Computed values

formula	case	theory	remark	rise of the N (at 93.74 fs) [Å]
N-modified Cu(111) (13.7 N nm⁻² added to the bare surface)	recoil ejection of N from the surface, kick along the outward normal to the N atom, which has 4 N-Cu bonds to the surface and is outermost, 0.66 nm² cell at 0 K, one trajectory after a recoil of 6.271 eV	r2SCAN molecular dynamics	may be off, as the trajectory didn't conserve energy well	3.52